Calculated properties

crystal & symmetry & method & energy relative to the P3221 structure [meV/atom] \\
\hline
SnO2 & P3121 & PBEsol & 0.01 \\